Simulation summary

## V_O + H near the interface of a-HfO₂ on a-SiO₂, a-HfO₂ side of interface 1, d = 0.3 Å
HSE06 results
remark: one site in one model; shallow levels aren't counted; the passivant doesn't stay bonded at the defect; includes a wider rearrangement of the stack; its depth differs with its charge
equilibrium trap charge state with E_F at E_v of a-HfO₂: 3 e
equilibrium charge state at E_F = E_C in a-HfO₂: -1 e